Pt3Al in Pm-3m, -0.8% biaxial strain in the (110) plane | HSE | V/N 14.5 Å^3/atom